Relaxed structures from a DFT study of Al substituting for Ti at the Σ5 (210)[001] symmetric tilt grain boundary in rock-salt TiN

They can include metastable forms and reference structures, such as a clean host or a free molecule. Learned potentials proposed many of the starting structures, and made any amorphous part.

A slab (AlN104Ti103), relaxed in r2SCAN with the first 24 atoms held:
208
Lattice="8.4644 0 0 0 9.4634 0 0 0 37.59" pbc="T T F"
N 0.002 2.404 16.917
N 4.234 2.404 16.917
N 2.118 7.136 16.917
N 6.35 7.136 16.917
Ti 0.002 4.137 17.78
Ti 4.234 4.137 17.78
N 2.118 4.226 17.819
N 6.35 4.226 17.819
Ti 2.118 8.869 17.78
Ti 6.35 8.869 17.78
N 0.002 8.958 17.819
N 4.234 8.958 17.819
Ti 2.118 4.101 19.817
Ti 6.35 4.101 19.817
N 0.002 4.18 19.779
N 4.234 4.18 19.779
Ti 0.002 8.833 19.817
Ti 4.234 8.833 19.817
N 2.118 8.911 19.779
N 6.35 8.911 19.779
N 2.118 2.36 20.672
N 6.35 2.36 20.672
N 0.002 7.091 20.672
N 4.234 7.091 20.672
N 2.115 0.585 6.494
N 6.347 0.585 6.494
N 4.231 5.317 6.494
N 8.463 5.317 6.494
Ti 4.23 0.62 6.673
Ti 8.462 0.62 6.673
Ti 2.114 5.351 6.673
Ti 6.346 5.351 6.673
N 4.231 2.355 7.429
N 8.463 2.355 7.429
N 2.114 7.086 7.429
N 6.347 7.086 7.429
Ti 2.114 2.287 7.563
Ti 6.346 2.287 7.563
Ti 4.23 7.019 7.563
Ti 8.463 7.019 7.563
Ti 4.231 4.175 8.278
Ti 8.463 4.175 8.278
N 2.114 4.29 8.34
N 6.347 4.291 8.34
Ti 2.115 8.907 8.278
Ti 6.347 8.907 8.278
N 4.231 9.022 8.34
N 8.463 9.022 8.34
N 2.115 1.428 9.33
N 6.347 1.428 9.33
N 4.231 6.16 9.33
N 8.463 6.16 9.33
Ti 4.231 1.434 9.384
Ti 8.463 1.434 9.384
Ti 2.115 6.166 9.384
Ti 6.347 6.166 9.384
Ti 2.115 3.396 10.248
Ti 6.347 3.396 10.248
Ti 4.231 8.128 10.248
Ti 8.463 8.128 10.248
N 4.231 3.341 10.267
N 8.463 3.341 10.267
N 2.115 8.073 10.267
N 6.347 8.073 10.267
Ti 2.115 0.505 11.205
Ti 6.347 0.505 11.205
Ti 4.231 5.237 11.205
Ti 8.463 5.237 11.205
N 4.231 0.501 11.259
N 8.463 0.501 11.259
N 2.115 5.233 11.259
N 6.347 5.233 11.259
Ti -0.001 2.394 12.172
N 2.115 2.397 12.162
Ti 4.231 2.394 12.172
N 6.348 2.397 12.162
N -0.001 7.129 12.162
Ti 2.115 7.125 12.173
N 4.231 7.129 12.162
Ti 6.348 7.125 12.172
N 0 4.291 13.081
Ti 2.116 4.281 13.137
N 4.232 4.291 13.081
Ti 6.348 4.281 13.137
Ti 0 9.012 13.137
N 2.116 9.023 13.081
Ti 4.232 9.012 13.137
N 6.348 9.023 13.081
Ti 2.116 1.412 14.068
Ti 6.348 1.412 14.069
N 0 1.458 14.07
N 4.232 1.458 14.07
Ti 0 6.144 14.068
Ti 4.232 6.144 14.068
N 2.116 6.19 14.07
N 6.348 6.19 14.07
Ti 0 3.374 14.97
N 2.117 3.355 15.013
Ti 4.233 3.374 14.97
N 6.349 3.355 15.013
N 0.001 8.087 15.013
Ti 2.116 8.106 14.97
N 4.233 8.087 15.013
Ti 6.348 8.106 14.97
N 2.117 0.5 15.994
N 6.349 0.5 15.994
Ti 0.001 0.594 16.032
Ti 4.234 0.594 16.032
N 0.001 5.232 15.995
N 4.233 5.232 15.995
Ti 2.117 5.326 16.032
Ti 6.349 5.326 16.032
Ti 2.117 2.451 16.754
Ti 6.349 2.451 16.754
Ti 0.001 7.183 16.754
Ti 4.233 7.183 16.754
Ti 0.002 2.41 20.837
Ti 4.234 2.411 20.837
Ti 2.118 7.139 20.832
Ti 6.35 7.141 20.839
N 0.002 0.456 21.598
N 4.235 0.456 21.598
Ti 2.119 0.557 21.561
Ti 6.35 0.556 21.563
N 2.118 5.189 21.604
N 6.351 5.187 21.599
Ti 0.004 5.286 21.562
Ti 4.233 5.286 21.562
N 0.003 3.31 22.581
Ti 2.118 3.331 22.62
N 4.234 3.309 22.581
Ti 6.351 3.33 22.624
N 2.119 8.043 22.578
N 6.351 8.042 22.58
Ti 0.002 8.058 22.618
Ti 4.235 8.058 22.618
Ti 0.003 1.364 23.521
N 2.119 1.411 23.517
Ti 4.235 1.365 23.52
N 6.351 1.412 23.526
N 0.002 6.144 23.525
Ti 2.12 6.101 23.527
N 4.236 6.144 23.525
Ti 6.351 6.095 23.521
Ti 6.352 8.961 24.449
Ti 0.003 4.234 24.458
N 2.119 4.245 24.513
Ti 4.236 4.234 24.458
N 6.351 4.245 24.513
N 0.003 8.977 24.511
Ti 2.119 8.972 24.479
N 4.236 8.977 24.511
Ti 2.119 2.34 25.416
Ti 6.352 2.347 25.428
N 0.003 2.352 25.429
N 4.235 2.352 25.43
N 2.12 7.077 25.417
Ti 4.241 7.083 25.426
N 6.352 7.083 25.43
Ti 8.463 7.083 25.426
N 2.119 0.452 26.333
N 6.352 0.456 26.337
N 0.003 5.187 26.334
N 4.237 5.187 26.333
Ti 0.001 0.466 26.386
Ti 4.238 0.465 26.386
Ti 2.12 5.194 26.394
Ti 6.351 5.195 26.386
N 2.12 3.295 27.332
N 6.352 3.296 27.329
Ti 0.018 3.351 27.35
N 0.012 8.027 27.326
N 4.229 8.027 27.326
Ti 2.12 8.064 27.304
Ti 4.223 3.352 27.35
Ti 6.353 8.092 27.355
Ti 2.121 1.381 28.189
Ti 6.352 1.384 28.226
Ti 0.006 6.114 28.21
Ti 4.234 6.115 28.21
N 0 1.385 28.26
N 4.241 1.385 28.261
N 2.121 6.12 28.262
N 6.353 6.114 28.262
Ti 2.12 4.137 29.336
Ti 6.354 4.118 29.323
N 0.013 4.243 29.256
N 4.229 4.243 29.256
Ti 4.251 8.874 29.303
Ti 8.455 8.874 29.301
N 2.121 8.98 29.28
N 6.353 8.974 29.274
Ti 4.261 2.241 30.028
Ti 8.445 2.243 30.027
Ti 2.121 6.992 30.015
Ti 6.353 6.969 30.027
N 2.121 2.318 30.141
N 6.353 2.299 30.2
N 0.005 7.047 30.157
N 4.237 7.047 30.157
Al 2.12 0.608 30.89
Ti 6.356 0.563 30.946
Ti 0.015 5.314 30.92
Ti 4.228 5.313 30.919
N 0.105 0.544 31.056
N 4.136 0.545 31.056
N 2.121 5.284 31.101
N 6.353 5.277 31.095

A slab (AlN104Ti103), relaxed in r2SCAN with the first 24 atoms held:
208
Lattice="8.4644 0 0 0 9.4634 0 0 0 37.59" pbc="T T F"
N 0.002 2.404 16.917
N 4.234 2.404 16.917
N 2.118 7.136 16.917
N 6.35 7.136 16.917
Ti 0.002 4.137 17.78
Ti 4.234 4.137 17.78
N 2.118 4.226 17.819
N 6.35 4.226 17.819
Ti 2.118 8.869 17.78
Ti 6.35 8.869 17.78
N 0.002 8.958 17.819
N 4.234 8.958 17.819
Ti 2.118 4.101 19.817
Ti 6.35 4.101 19.817
N 0.002 4.18 19.779
N 4.234 4.18 19.779
Ti 0.002 8.833 19.817
Ti 4.234 8.833 19.817
N 2.118 8.911 19.779
N 6.35 8.911 19.779
N 2.118 2.36 20.672
N 6.35 2.36 20.672
N 0.002 7.091 20.672
N 4.234 7.091 20.672
N 2.117 0.578 6.495
N 6.349 0.578 6.495
N 0.001 5.31 6.495
N 4.233 5.31 6.495
Ti 0.001 0.612 6.674
Ti 4.233 0.612 6.674
Ti 2.117 5.344 6.674
Ti 6.349 5.344 6.674
N 0.001 2.348 7.43
N 4.233 2.348 7.43
N 2.117 7.079 7.43
N 6.349 7.079 7.43
Ti 2.117 2.279 7.564
Ti 6.349 2.279 7.564
Ti 0.001 7.011 7.564
Ti 4.233 7.011 7.564
Ti 0.001 4.168 8.279
Ti 4.233 4.168 8.279
N 2.117 4.284 8.341
N 6.349 4.284 8.341
Ti 2.117 8.899 8.279
Ti 6.349 8.899 8.279
N 0.001 9.015 8.341
N 4.233 9.015 8.341
N 2.117 1.422 9.331
N 6.349 1.422 9.331
N 0.001 6.153 9.331
N 4.233 6.153 9.331
Ti 0.001 1.428 9.385
Ti 4.233 1.428 9.385
Ti 2.117 6.16 9.385
Ti 6.349 6.16 9.385
Ti 2.117 3.39 10.249
Ti 6.349 3.39 10.249
Ti 0.001 8.122 10.249
Ti 4.233 8.122 10.249
N 0.001 3.336 10.268
N 4.233 3.336 10.268
N 2.117 8.067 10.268
N 6.349 8.067 10.268
Ti 2.117 0.5 11.206
Ti 6.349 0.5 11.206
Ti 0.001 5.232 11.206
Ti 4.233 5.232 11.206
N 0.001 0.496 11.26
N 4.233 0.496 11.26
N 2.117 5.228 11.26
N 6.349 5.228 11.26
Ti 0.001 2.389 12.173
N 2.117 2.393 12.162
Ti 4.233 2.389 12.173
N 6.349 2.393 12.162
N 0.001 7.124 12.163
Ti 2.117 7.121 12.173
N 4.233 7.124 12.163
Ti 6.349 7.121 12.173
N 0.001 4.287 13.082
Ti 2.117 4.277 13.138
N 4.234 4.287 13.082
Ti 6.349 4.277 13.138
Ti 0.001 9.009 13.138
N 2.117 9.019 13.082
Ti 4.233 9.009 13.138
N 6.349 9.019 13.082
Ti 2.117 1.409 14.068
Ti 6.349 1.409 14.069
N 0.001 1.455 14.07
N 4.233 1.455 14.07
Ti 0.001 6.141 14.069
Ti 4.233 6.141 14.069
N 2.117 6.187 14.07
N 6.349 6.187 14.07
Ti 0.001 3.372 14.971
N 2.118 3.353 15.014
Ti 4.233 3.372 14.971
N 6.35 3.353 15.014
N 0.001 8.084 15.014
Ti 2.117 8.104 14.97
N 4.234 8.084 15.014
Ti 6.349 8.104 14.97
N 2.117 0.499 15.994
N 6.35 0.499 15.995
Ti 0.002 0.593 16.032
Ti 4.234 0.593 16.032
N 0.001 5.231 15.995
N 4.234 5.231 15.994
Ti 2.118 5.325 16.032
Ti 6.35 5.325 16.033
Ti 2.117 2.45 16.755
Ti 6.349 2.45 16.755
Ti 0.001 7.182 16.755
Ti 4.234 7.182 16.755
Ti 0.001 2.409 20.836
Ti 4.235 2.409 20.836
Ti 2.118 7.141 20.835
Ti 6.35 7.141 20.836
N 0.002 0.456 21.6
N 4.234 0.456 21.6
Ti 2.119 0.554 21.561
Ti 6.35 0.554 21.56
N 2.118 5.187 21.598
N 6.35 5.187 21.598
Ti 0.005 5.288 21.561
Ti 4.232 5.288 21.561
N 0.002 3.309 22.579
Ti 2.118 3.325 22.625
N 4.235 3.308 22.579
Ti 6.351 3.326 22.621
N 2.118 8.04 22.58
N 6.351 8.04 22.579
Ti 0.002 8.059 22.62
Ti 4.235 8.06 22.62
Ti 0.001 1.364 23.525
N 2.118 1.409 23.519
Ti 4.236 1.364 23.525
N 6.351 1.41 23.523
N 0.002 6.142 23.522
Ti 2.118 6.095 23.525
N 4.234 6.142 23.522
Ti 6.351 6.094 23.522
Ti 0.005 4.232 24.454
N 2.119 4.24 24.515
Ti 4.233 4.232 24.454
N 6.351 4.242 24.511
N 0.003 8.973 24.512
Ti 2.119 8.968 24.466
N 4.235 8.973 24.511
Ti 6.351 8.962 24.452
N 0.006 2.346 25.428
Ti 2.119 2.341 25.415
N 4.232 2.346 25.428
Ti 6.351 2.35 25.428
Ti 0.005 7.074 25.421
N 2.119 7.078 25.43
Ti 4.233 7.074 25.421
N 6.351 7.079 25.429
N 6.351 0.448 26.333
N 2.119 0.455 26.329
N 0.002 5.184 26.329
N 4.237 5.183 26.329
Ti 0.004 0.455 26.388
Ti 4.234 0.455 26.387
Ti 2.12 5.185 26.389
Ti 6.35 5.19 26.381
Ti 4.243 3.342 27.327
N 6.352 3.293 27.325
Ti 8.461 3.342 27.327
N 0.007 8.022 27.324
N 4.232 8.022 27.324
Ti 2.119 8.078 27.344
Ti 6.352 8.075 27.349
N 2.119 3.319 27.384
Ti 2.12 1.387 28.19
Ti 6.351 1.379 28.208
Ti 4.243 6.115 28.205
Ti 8.46 6.115 28.206
N 0 1.374 28.255
N 4.239 1.374 28.255
N 2.12 6.073 28.27
N 6.352 6.101 28.261
N 0.074 4.231 29.243
N 4.165 4.231 29.243
N 6.352 8.965 29.25
Ti 6.352 4.118 29.297
Ti 0.016 8.85 29.313
Ti 4.223 8.85 29.312
N 2.119 8.979 29.254
Al 2.12 4.153 29.351
Ti 4.278 2.229 30.019
Ti 8.426 2.229 30.019
Ti 2.12 6.96 30.02
Ti 6.352 6.956 30.032
N 2.12 2.347 30.107
N 6.352 2.311 30.162
N 0.006 7.033 30.169
N 4.233 7.033 30.169
Ti 2.12 0.612 30.902
Ti 6.351 0.56 30.914
Ti 0 5.291 30.909
Ti 4.24 5.291 30.908
N 2.12 5.218 31.043
N 4.21 0.549 31.093
N 0.031 0.55 31.093
N 6.352 5.252 31.087

A slab (AlN104Ti103), relaxed in r2SCAN with the first 24 atoms held:
208
Lattice="8.4644 0 0 0 9.4634 0 0 0 37.59" pbc="T T F"
N 0.002 2.404 16.917
N 4.234 2.404 16.917
N 2.118 7.136 16.917
N 6.35 7.136 16.917
Ti 0.002 4.137 17.78
Ti 4.234 4.137 17.78
N 2.118 4.226 17.819
N 6.35 4.226 17.819
Ti 2.118 8.869 17.78
Ti 6.35 8.869 17.78
N 0.002 8.958 17.819
N 4.234 8.958 17.819
Ti 2.118 4.101 19.817
Ti 6.35 4.101 19.817
N 0.002 4.18 19.779
N 4.234 4.18 19.779
Ti 0.002 8.833 19.817
Ti 4.234 8.833 19.817
N 2.118 8.911 19.779
N 6.35 8.911 19.779
N 2.118 2.36 20.672
N 6.35 2.36 20.672
N 0.002 7.091 20.672
N 4.234 7.091 20.672
N 2.12 0.584 6.495
N 6.352 0.584 6.495
N 0.004 5.316 6.495
N 4.236 5.316 6.495
Ti 0.003 0.618 6.674
Ti 4.235 0.618 6.674
Ti 2.119 5.35 6.674
Ti 6.351 5.35 6.674
N 0.003 2.353 7.43
N 4.235 2.353 7.43
N 2.119 7.085 7.43
N 6.351 7.085 7.43
Ti 2.119 2.285 7.564
Ti 6.351 2.285 7.564
Ti 0.003 7.017 7.564
Ti 4.235 7.017 7.564
Ti 0.003 4.174 8.279
Ti 4.235 4.174 8.279
N 2.119 4.289 8.341
N 6.351 4.289 8.341
Ti 2.119 8.905 8.28
Ti 6.351 8.905 8.279
N 0.003 9.021 8.341
N 4.235 9.021 8.341
N 2.119 1.426 9.331
N 6.351 1.426 9.331
N 0.003 6.158 9.331
N 4.235 6.158 9.331
Ti 0.003 1.433 9.385
Ti 4.235 1.433 9.385
Ti 2.119 6.165 9.386
Ti 6.351 6.165 9.386
Ti 2.119 3.395 10.249
Ti 6.351 3.395 10.249
Ti 0.003 8.127 10.249
Ti 4.235 8.127 10.249
N 0.003 3.34 10.268
N 4.235 3.34 10.268
N 2.119 8.072 10.268
N 6.351 8.072 10.268
Ti 2.118 0.504 11.206
Ti 6.351 0.504 11.206
Ti 0.002 5.236 11.206
Ti 4.234 5.236 11.206
N 0.002 0.5 11.26
N 4.235 0.5 11.26
N 2.119 5.232 11.26
N 6.351 5.232 11.26
Ti 0.003 2.392 12.174
N 2.118 2.396 12.162
Ti 4.235 2.392 12.174
N 6.351 2.396 12.162
N 0.002 7.128 12.163
Ti 2.119 7.124 12.173
N 4.234 7.128 12.163
Ti 6.351 7.124 12.173
N 0.002 4.29 13.082
Ti 2.119 4.28 13.138
N 4.235 4.29 13.082
Ti 6.351 4.28 13.138
Ti 0.002 9.012 13.138
N 2.119 9.022 13.082
Ti 4.235 9.011 13.138
N 6.351 9.022 13.082
Ti 2.118 1.412 14.069
Ti 6.35 1.412 14.069
N 0.002 1.458 14.07
N 4.234 1.458 14.07
Ti 0.002 6.143 14.069
Ti 4.234 6.143 14.069
N 2.118 6.19 14.07
N 6.35 6.19 14.07
Ti 0.002 3.374 14.971
N 2.118 3.355 15.014
Ti 4.234 3.374 14.971
N 6.35 3.355 15.014
N 0.002 8.086 15.014
Ti 2.118 8.106 14.971
N 4.234 8.086 15.014
Ti 6.35 8.106 14.971
N 2.118 0.5 15.995
N 6.35 0.5 15.995
Ti 0.002 0.595 16.031
Ti 4.234 0.595 16.031
N 0.002 5.232 15.995
N 4.234 5.232 15.995
Ti 2.118 5.326 16.032
Ti 6.35 5.326 16.032
Ti 2.118 2.451 16.754
Ti 6.35 2.451 16.755
Ti 0.002 7.183 16.755
Ti 4.234 7.183 16.755
Ti 0.002 2.41 20.838
Ti 4.234 2.411 20.838
Ti 2.118 7.139 20.832
Ti 6.349 7.139 20.832
N 0.002 0.458 21.599
N 4.234 0.456 21.597
Ti 2.119 0.552 21.559
Ti 6.35 0.552 21.559
N 2.118 5.186 21.598
N 6.35 5.186 21.598
Ti 0.002 5.288 21.563
Ti 4.234 5.288 21.567
N 0.002 3.311 22.579
Ti 2.119 3.331 22.621
N 4.234 3.311 22.58
Ti 6.35 3.33 22.621
N 2.118 8.042 22.579
N 6.35 8.041 22.579
Ti 0.002 8.061 22.622
Ti 4.234 8.06 22.619
Ti 0.002 1.37 23.523
N 2.118 1.412 23.522
Ti 4.235 1.363 23.518
N 6.35 1.412 23.522
N 0.002 6.144 23.526
Ti 2.119 6.099 23.515
N 4.234 6.145 23.524
Ti 6.35 6.099 23.515
Ti 0.002 4.233 24.458
N 2.118 4.249 24.512
Ti 4.235 4.233 24.459
N 6.351 4.249 24.512
N 0.002 8.968 24.504
Ti 2.118 8.968 24.464
N 4.234 8.976 24.507
Ti 6.351 8.969 24.464
Ti 2.117 2.349 25.425
Ti 6.353 2.349 25.424
N 0.002 2.351 25.432
N 4.235 2.351 25.425
Ti 0.003 7.069 25.438
N 2.119 7.083 25.433
Ti 4.235 7.08 25.414
N 6.35 7.083 25.433
N 2.114 0.452 26.328
N 6.355 0.452 26.328
N 0.003 5.184 26.338
N 4.235 5.191 26.334
Ti 0.003 0.455 26.361
Ti 4.234 0.463 26.382
Ti 2.109 5.196 26.388
Ti 6.36 5.195 26.388
Ti 0.003 3.349 27.325
N 2.122 3.299 27.319
N 6.348 3.299 27.319
Ti 4.235 3.351 27.345
N 0.003 8.032 27.328
N 4.235 8.03 27.327
Ti 2.119 8.086 27.354
Ti 6.351 8.085 27.354
Ti 2.124 1.382 28.185
Ti 6.346 1.382 28.184
Ti 0.002 6.118 28.223
Ti 4.235 6.116 28.216
N 0.003 1.396 28.262
N 4.235 1.391 28.261
N 2.113 6.117 28.266
N 6.358 6.117 28.266
N 0.003 4.132 29.32
Ti 2.16 4.149 29.294
N 4.235 4.247 29.255
Ti 6.31 4.15 29.294
Ti 0.004 8.869 29.316
Ti 4.235 8.88 29.321
N 2.119 8.984 29.258
N 6.351 8.985 29.258
Al 0.002 2.227 29.995
Ti 4.235 2.269 30.017
Ti 2.109 6.981 30.034
Ti 6.361 6.98 30.034
N 2.073 2.319 30.113
N 6.397 2.32 30.113
N 0.003 7.059 30.187
N 4.235 7.051 30.169
Ti 2.121 0.607 30.907
Ti 6.35 0.607 30.907
Ti 0.003 5.31 30.919
Ti 4.235 5.322 30.93
N 0.002 0.64 31.059
N 4.235 0.576 31.102
N 2.118 5.277 31.1
N 6.353 5.277 31.1
